Within rev-vdW-DF2, the band of the antisymmetric C-H stretch of CH3 bonded to N (the lower in wavenumber of 2 such; one mode per cell) at the reacting site after the step O-H* + SiMe3(NMe2) → O-SiMe2(NMe2)* + CH4 on amorphous SiO2 with 4.1 OH/nm² (1.5 nm² surface cell) (remark: one small patch, and a learned potential made the glass; the product may have lower forms) is found to have an average length of the stretching bonds of 1.104 Å.
Within r²SCAN+rVV10, the band of the antisymmetric Mo-O stretch of O bonded to Mo (one mode per cell) at the reacting site after the step N-H* + MoO2Cl2 → N-MoO2Cl* + HCl on NH2/H-terminated Si(100)-(2×1) (one of each per dimer, all NH2 on the same side of the dimer row) (1.2 nm² surface cell) (remark: the product may have lower forms) is found to have an average length of the stretching bonds of 1.700 Å and a k_∥ (Cartesian, interatomic, along the bond) of 46.3 eV/Å².
The band of the Ge-H stretch of GeH bonded to three Ge (one mode per cell) at the reacting site before the step AsH3(g) + H* → AsH2* + H2(g) (at a surface Ge atom) on H-covered Ge(111) surface (1.2 nm² surface cell) was studied in rev-vdW-DF2, where its average length of the stretching bonds equals 1.560 Å.
Within r²SCAN+rVV10, the band of the N-H stretch of weakly hydrogen-bonded NH bonded to two Si (one mode per cell) at the reacting site before the step N-H* + SiH3(NiPr2) → N-SiH3* + HNiPr2 on β-Si3N4(0001) with 6.0 NH2 and 6.0 NH per nm² (1.5 nm² cell) is found to have an average length of the stretching bonds of 1.021 Å, a k_∥ (Cartesian, interatomic, along the bond) of 38.1 eV/Å² and a d_HB(H···N) of 2.24 Å.
The band of the antisymmetric C-H stretch of CH3 bonded to C (2 modes per cell) at the reacting site after the step OH* + EtSH → SEt* + H2O on hydroxylated m-HfO2(-111) with 2.3 terminal and 2.3 bridging OH groups per nm² (1.3 nm² surface cell) was studied in rev-vdW-DF2 (remark: the product may have lower forms), where its average length of the stretching bonds equals 1.103 Å.
Within DFT (PBEsol), the band of the Al-O stretch of OH bonded to two Al (mixed with the motion of the slab's own bonds; one mode per cell) at the reacting site before the step O-HfCl3* + H2O → O-HfCl2(OH)* + HCl (earlier: HfCl4 binds at O-H and loses Cl as HCl) on hydroxylated α-Al2O3(0001) (15.3 bridging OH/nm²) (1.4 nm² surface cell) is found to have an average length of the stretching bonds of 1.812 Å.
The band of the Si-Ge stretch of GeH3 bonded to Si (mixed with the motion of the slab's own bonds; one mode per cell) at the reacting site after the step GeH4(g) → GeH3* + H* (at the two atoms of one dimer (bare Si and bare Si)) on clean Si0.5Ge0.5(001)-2×1 (2.5 nm² surface cell) was studied in r²SCAN+rVV10 (remark: the product may have lower forms), where its average length of the stretching bonds equals 2.372 Å, its k_∥ (Cartesian, interatomic, along the bond) equals 8.6 eV/Å² and its participation of the named motion in the band equals 47 %.
Within rev-vdW-DF2, the band of the symmetric Ir-O stretch of O bonded to three Ir (4 modes per cell) on Ir(111), with a quarter layer of O in fcc hollows (2×2) (1.0 nm² cell) is found to have an average length of the stretching bonds of 2.052 Å.
The band of the O-H stretch of hydrogen-bonded OH bonded to Si (12 modes per cell) on OH/4H-SiC(0001) (1 ML, Si on-top sites) (1.0 nm² surface cell) was studied in rev-vdW-DF2 (remark: an idealized termination), where its average length of the stretching bonds equals 0.983 Å.